A vacancy on the P sublattice (VP) in ordered Cd$_{0.5}$Zn$_{0.5}$GeP$_2$ in I$\bar{4}$, #82 was studied in r2SCAN with HSE06 band edges, where its zero phonon line (electron capture at charge 0) equals 1.10 eV, its relaxation energy (electron capture at charge 0) equals 0.23 eV, its mean phonon energy (electron capture at charge 0) equals 27 meV, its lower bound on the Huang Rhys factor (electron capture at charge 0) equals 8.6, its classical barrier to nonradiative capture (electron capture at charge 0) equals 0.80 eV and its emission peak if radiative (electron capture at charge 0) equals 0.86 eV.